When a near-interfacial O vacancy in the HfO2/GaAs(001) heterostructure (Ga-terminated substrate) (0.1 Å into the GaAs from interface 1, the upper cation-terminated (001) face of GaAs against HfO2, total charge 0, reaction: the O vacancy + H2 → 2 H on its cations) is calculated with r2SCAN+rVV10 (remark: one path at one site in one model; the products have a lower arrangement; not checked against measurements), the final-state energy relative to the isolated neutral site and gas-phase H2 is 0.60 eV.